compound & symmetry & system & method & remark & result \\
\hline
CoIrPdY$_4$ & P2/m & - & DFT-HSE06 & - & atomic volume 22 Å^3/atom \\
HfNbCS & P-3m1 & - & DFT-r2SCAN & - & ρ 9.165 g/cc; mean NN distance 2.342 Å; cell length a 3.356 Å; lattice constant c 23.43 Å \\
BeO$_2$Zn & I$\bar{4}$2d & - & DFT-HSE06 & - & computed VBM–CBM gap 4.6 eV \\
LaO$_3$Sc & P3m1 & lattice fixed to that of LaYO$_3$ & MACE-MPA-0 (machine-learned potential) & - & softest optical mode frequency at q = 0 (negative if unstable) 104.4 cm⁻¹ \\
MnNi6Ga & P4/mmm & -2.4% uniaxial strain along [001] & PBEsol+DMFT & - & maximum PM-phase persistent d-shell moment 3.250 μ_B; largest unscreened (instantaneous) d-shell local moment 3.483 μ_B \\
K$_4$O$_4$Th & C2/m & - & DFT-r2SCAN & - & conduction-band effective mass 0.74 m₀ \\
Br$_4$Cl$_2$Ge$_3$ & P$\bar{3}$m1 & biaxially strained by +1.2% in the (0001) plane & r2SCAN+rVV10 & - & energy relative to the unstrained structure 1.167 meV per atom; average in-plane stress (σ$_{xx}$ + σ$_{yy}$)/2 (tensile > 0) 0.608 GPa \\
CdLi$_2$O$_4$Pb & Imma & Imma ordering, 62% unlike pairs & DFT-r2SCAN & - & N(E) within ~0.4 eV of E$_F$ 0.340 states/eV per atom; ΔE vs. P2/m order 103.3 meV per atom \\
CdK$_2$SiTe$_4$ & Fmm2 & biaxially strained by +1.5% in the (010) plane & DFT-r2SCAN & - & atomic volume 34 Å^3/atom \\
Mg$_6$SeTe$_5$ & C2/m & under uniaxial strain of -3.6% in the [010] direction & DFT-PBEsol & doubtful: the gap is so narrow that the bands may be inverted & conduction-band effective mass 0.23 m₀ \\
IrSn$_2$ & Fm$\bar{3}$m & - & HSE12s & - & N(E) within ~0.2 eV of E$_F$ 0.351 states/eV per atom; mean magnitude of the group velocity on the Fermi surface 9.071 10⁵ m/s; Voigt–Reuss–Hill shear modulus 37.78 GPa; Young's modulus (Voigt–Reuss–Hill average) 103.8 GPa; elastic stiffness constant C$_{11}$ 191.9 GPa; elastic stiffness constant C$_{12}$ 108.2 GPa \\
AuCu$_2$In$_2$Ni$_3$ & Amm2 & - & DFT-PBEsol & - & E$_{form}$ -0.1 eV atom⁻¹ \\